Calculated properties

According to PBEsol on HSE06 geometries, a Pt-for-Al substitution (PtAl) in wurtzite aluminum nitride (space group P6₃mc) (charge -2, spin 1/2, about C1 symmetry, nucleus: Al with 4 N at 1.82 to 1.90 Å, 3.02 Å from the atom with the most spin) has a ²⁷Al quadrupolar coupling constant of -4.84 MHz and a Voronoi spin population of the atom of 0.012 electrons.

According to r2SCAN on HSE06 geometries, La on Al's site next to Mg on Al's site in α-Al2O3 (space group R-3c) (charge 0, spin 1/2, about C1 symmetry, nucleus: Al with 6 O at 1.85 to 1.97 Å, 1.86 Å from the atom with the most spin) has a ²⁷Al quadrupolar coupling constant of 2.26 MHz and a Voronoi spin population of the atom of -0.004 electrons.